DFT results

Q: What does RPBE give for P at the (20-21)[1-210] symmetric tilt grain boundary in hcp Ru (one solute atom per 0.72 nm²) (remark: the same calculation in r2SCAN missed its lab check)?
A: The solute binding energy at the most stable site relative to a substitutional site in bulk Ru, negative if bound is -1.29 eV.